First-principles data

| formula | symmetry | case | method | result | experiment |
|---|---|---|---|---|---|
| zinc-blende ZnS | - | 3 GPa | AM05 | hole mass (harmonic mean over directions) 0.367 m_e | ZnS (zincblende, F-43m) at ambient pressure: hole mass = 0.59 m_e (300 K) |
| rock-salt BaS | Fm-3m | +1% biaxial strain in the (001) plane | PBEsol | hole mass (harmonic mean over directions) 0.554 m_e; shear modulus (Hill average) 25.34 GPa; Young's modulus (Hill average) 63.58 GPa; energy relative to the unstrained cell 2.056 meV/atom; mean in-plane stress, positive in tension 1.083 GPa | - |